Calculated properties

| compound | space group | system | theory | net Bader charge of rhenium [e] | Re magnetic moment [μB] | relaxation volume [Å^3] | closest Re-Si contact [Å] | closest Re-Ru contact [Å] |
|---|---|---|---|---|---|---|---|---|
| RuSi | Pm-3m | Re on Ru's site | DFT-r2SCAN | -0.82 | 0 | 0.8 | 2.52 | 2.95 |